Computed values

Q: What does PET-MAD-S 1.6 (machine-learned potential) give for YSF (Pnma, No. 62) (-1% biaxial strain in the (001) plane)?
A: The strain energy is 1.493 meV atom⁻¹ and the mean in-plane stress σ∥ (positive = tensile) is -1.192 GPa.

Task: estimate the PET-OMat-S (machine-learned potential) result for Co₂AgGa₂ (P3̄m1, No. 164).
Answer: C44 26.85 GPa, Hill-averaged Poisson ratio 0.367, vL (polycrystal) 4.422 km/s, vt (polycrystal) 2.030 km/s and elastic-constant Debye temperature TD 276.6 K

Task: estimate the optB88-vdW result for Sn2Ge2Te5Se3 (P1) (remark: doubtful: it includes the strain energy of another functional's geometry).
Answer: energy relative to the composition-weighted average of SnGeSe₄ and SnGeTe₄ in their P4̄2c forms 4.440 meV atom⁻¹

Q: What does DFT-PBEsol give for Li₂CrOBr₅ (Cm, No. 8)?
A: The B0 is 14 GPa.

Q: What does PET-OMAD-S (machine-learned potential) give for IrCuZn4 (P4/mmm)?
A: The C44 is 20.25 GPa, the Hill-averaged Poisson ratio is 0.399, the vL (polycrystal) is 3.856 km/s, the vt (polycrystal) is 1.578 km/s and the elastic-constant Debye temperature TD is 211.4 K.

Task: estimate the SevenNet-0 (machine-learned potential) result for Ag3SF (R3).
Answer: Voigt–Reuss–Hill shear modulus 7.99 GPa, isotropic Young's modulus in the Voigt–Reuss–Hill (VRH) scheme 22.47 GPa, C11 49.58 GPa, C12 32.92 GPa, C13 34.64 GPa and C33 55.86 GPa

Q: What does DFT-PBEsol give for Ti2AlC (R-3m) (-0.5% biaxial strain in the (11-20) plane) (remark: without LO-TO splitting)?
A: The maximum zone-center phonon frequency (no LO-TO splitting) is 674 1/cm.

Q: What does r2SCAN+D3(BJ) give for V₂MoTe₆ (C2/m, No. 12)?
A: The lattice parameter along the a axis is 17.18 Å, the cell length b is 3.551 Å, the cell length c is 7.985 Å, the mass density is 7.097 g/cm^3, the average nearest-neighbor distance is 2.622 Å and the lattice parameter β (conventional cell) is 112.2 °.